Simulation summary

r2SCAN meta-GGA predicts that rhombohedral La2Ir3Al (space group No. 166) has an atomic volume of 19 A^3/atom.
DFT (PBEsol) gives hexagonal Sc5Si3 (space group No. 193) a density ρ of 3.36 g cm⁻³, an energy above the convex hull of competing phases of -81 meV atom⁻¹ and a density of states at the Fermi level of 0.67 per eV per atom. As measured, it has a density of 3.3 g/cm³ (Mn5Si3 type).
r2SCANh predicts that triclinic Li3CuNb8O22 (space group No. 1) has a calculated electronic band gap of 2.7 eV.
r2SCAN+rVV10 gives monoclinic lead cobalt tungstate (space group No. 12) a largest site-resolved magnetic moment of 2.58 Bohr magnetons, a saturation magnetization of 0.00 T and an energy of the lowest non-ferromagnetic order relative to the ferromagnetic state of -15 meV per magnetic atom.
r2SCAN meta-GGA gives a (0001) slab of trigonal SrIr2O6 (space group No. 162) (remark: may be polar) a surface formation energy of 1.1 J/m².
r2SCAN meta-GGA predicts that tetragonal MgCu8 (space group No. 139) has a formation enthalpy of 0.0 eV per atom.
r2SCAN meta-GGA predicts that a (111) slab of double perovskite Ba2CaIrO6 has a surface formation energy of 1.2 J/m².
r2SCAN meta-GGA predicts that a (211) slab of cubic Pb15CrTe16 (space group No. 229) has a surface formation energy of 0.3 J/m².
r2SCAN meta-GGA predicts that orthorhombic calcium hafnium sulfide (space group No. 62) has a bulk modulus K of 78 GPa.
r2SCAN meta-GGA predicts that tetragonal LiPt6Zn2 (space group No. 136) has an atomic volume of 14 A^3/atom.
r2SCANh gives tetragonal ordered AgZn2In0.125Ga0.875S4 (space group No. 121) a magnetic moment of 0.0 μB per atom.
r2SCAN meta-GGA predicts that orthorhombic Sc2HfN (space group No. 71) has a particle elongation (Gibbs–Wulff construction) of 1.03, a flatness of the minimum-surface-energy crystal shape of 1.214, an area fraction of the dominant facet family in the Wulff shape of 33 %, an average surface energy of the equilibrium crystal shape of 1.58 J/m², a formation energy of a 5 nm nanoparticle of -0.768 eV per atom and a sphericity Ψ of the equilibrium particle shape of 0.91.
r2SCAN+rVV10 predicts that tetragonal AgMg2InTe4 (space group No. 121) has a bulk modulus K of 41 GPa.
r2SCAN meta-GGA gives La4Si3 (space group I-43d) a magnetic moment of 0.0 μB per atom.
HSE06 hybrid DFT gives Mg3InV16O36 (space group P1) (remark: the magnetic order is undecided) a magnetic moment of 0.1 μB per atom.
DFT-LDA predicts that the (11-1) surface of ZrNb5C4 (space group C2/m) has an E_vac − EF of 3.7 eV.
r2SCAN meta-GGA predicts that orthorhombic La2Pd3In4 (space group No. 62) has a magnetic moment of 0.0 μB per atom.
RPBE predicts that a (11-21) slab of hexagonal niobium digermanide (space group No. 180) has an adsorption energy of intact N2 (RPBE) of -0.57 eV.
r2SCAN+rVV10, against HSE06's band edges gives an interstitial H atom in tetragonal ordered Mg0.25Cd0.25Zn0.5Se (space group No. 121) a deepest defect level measured from the nearest band edge of 0.80 eV, a donor energy level below the bottom of the conduction band of 0.80 eV, an EA − EV of 1.63 eV and a ΔE_form(H_i, q = +1) at the VBM of 0.58 eV.
r2SCAN meta-GGA predicts that orthorhombic Ca2PF (space group No. 59) has a density ρ of 2.55 g cm⁻³, an energy above the convex hull of competing phases of 23 meV atom⁻¹ and a cohesion energy of 4.52 eV per atom.
r2SCAN meta-GGA gives tetragonal Ba2AgAl7 (space group No. 99) a spin polarization of the current (negative for minority spin) of 0.00 %, a minimum directional plasma frequency of 2.92 eV, a highest Drude plasma frequency along any direction of 4.11 eV, a product of bulk resistivity and electron mean free path of 22.7 10⁻¹⁶ Ω m², a product of bulk resistivity and mean free path along the most favourable axis of 19.3 10⁻¹⁶ Ω m² and a product of bulk resistivity and mean free path along the least favourable axis of 35.1 10⁻¹⁶ Ω m².
r2SCAN meta-GGA gives tetragonal HoPd5Si (space group No. 123) (remark: 4f moments left out) a magnetic moment of 0.0 μB per atom.
r2SCAN meta-GGA predicts that orthorhombic YFe4Ge2 (space group No. 58) has a bulk modulus K of 118 GPa.
r2SCAN+rVV10 gives orthorhombic BaCaCu (space group No. 63) an atomic volume of 36 A^3/atom.